Crystal  Space group  System  Functional  Remark  Result
Sn2SiC  P3m1  -  optPBE-vdW  doubtful  average DOS within approximately ±0.2 eV of the Fermi level 0.442 states/eV per atom
gamma-As2Rh2Sr  -  uniaxial ε_[001] = +3.6%, ε_⊥ = 0  HSE  -  average DOS within approximately ±0.2 eV of the Fermi level 0.369 states/eV per atom; E(ε) − E(0) 7.417 meV per atom; uniaxial stress (tension positive) 3.285 GPa
OTi  P-62m  +3% isotropic strain within the (0001) plane  GGA-PBEsol  -  average DOS within approximately ±0.2 eV of the Fermi level 0.148 states/eV per atom; E(ε) − E(0) 25.19 meV per atom; average in-plane normal stress (+ tensile, − compressive) 13.02 GPa
Al3NiRu2  P-3m1  at 5 GPa  GGA-PBEsol  -  average DOS within approximately ±0.2 eV of the Fermi level 0.227 states/eV per atom
LaOsGe3  I4mm  -  rev-vdW-DF2  -  average DOS within approximately ±0.2 eV of the Fermi level 0.372 states/eV per atom
Au2CuSc3  P4/mmm  -  mBEEF  -  average DOS within approximately ±0.2 eV of the Fermi level 0.617 states/eV per atom
CuPdZn2  P4/mmm  -  AM05  -  average DOS within approximately ±0.2 eV of the Fermi level 0.347 states/eV per atom; mean Fermi speed 8.636 10⁵ m/s
Rh3W  P6_3/mmc  -  GGA-PBEsol  doubtful  average DOS within approximately ±0.2 eV of the Fermi level 0.741 states/eV per atom
ScSe2Zn  P4/mmm  constrained to the MgScSe2 lattice  HSE  -  average DOS within approximately ±0.2 eV of the Fermi level 0.339 states/eV per atom; mean Fermi speed 7.660 10⁵ m/s
VMn3  Pm-3m  -  LDA  -  average DOS within approximately ±0.2 eV of the Fermi level 1.457 states/eV per atom; mean Fermi speed 3.744 10⁵ m/s
PPt5Ti  P4/mmm  -  HSE  -  average DOS within approximately ±0.2 eV of the Fermi level 0.407 states/eV per atom
GaNi2Sc2  Immm  -  optB88-vdW  -  average DOS within approximately ±0.2 eV of the Fermi level 0.709 states/eV per atom
BaCaGe2Zn2  P-3m1  -  HSEsol  -  average DOS within approximately ±0.2 eV of the Fermi level 0.114 states/eV per atom
NTi6  P-31m  +1.5% isotropic strain within the (0001) plane  MS2  -  average DOS within approximately ±0.2 eV of the Fermi level 0.758 states/eV per atom
CoSi  Pnma  -2.4% biaxial strain in the (001) plane  SCAN  -  average DOS within approximately ±0.2 eV of the Fermi level 0.384 states/eV per atom
C2Hf3P  P-3m1  -  LDA  -  average DOS within approximately ±0.2 eV of the Fermi level 0.200 states/eV per atom
BHf2Se MAX phase  -  constrained to the Hf2CSe lattice  SCAN  -  average DOS within approximately ±0.2 eV of the Fermi level 0.377 states/eV per atom
YRuIr  Imma  +3% biaxial strain in the (001) plane, other dimensions held  LDA  -  average DOS within approximately ±0.2 eV of the Fermi level 1.062 states/eV per atom
Ir2Si  P-62m  -  rMS-RPBEl  -  average DOS within approximately ±0.2 eV of the Fermi level 0.875 states/eV per atom
Rh5Pb  R32  -  r²SCAN  -  average DOS within approximately ±0.2 eV of the Fermi level 1.647 states/eV per atom; G_Hill 55.84 GPa; Young's modulus (Voigt–Reuss–Hill average) 154.6 GPa; elastic stiffness c11 313.7 GPa; elastic stiffness c12 177.6 GPa; elastic stiffness c13 168.7 GPa
AlNZr2  R3m  constrained to the Zr2GaN lattice  HSE  -  average DOS within approximately ±0.2 eV of the Fermi level 0.323 states/eV per atom; mean Fermi speed 5.532 10⁵ m/s
AgIn3  P4/mmm  -  GGA-PBEsol  doubtful  average DOS within approximately ±0.2 eV of the Fermi level 0.350 states/eV per atom
Fe5O3Zr  P31m  constrained to the ZrTi5O3 lattice  GGA-PBEsol  -  average DOS within approximately ±0.2 eV of the Fermi level 0.716 states/eV per atom; degree of spin polarisation around E_F -59.75 %; largest on-site spin moment 2.866 μB
Bi4GaIn3  P-4m2  -  GGA-PBEsol  -  average DOS within approximately ±0.2 eV of the Fermi level 0.130 states/eV per atom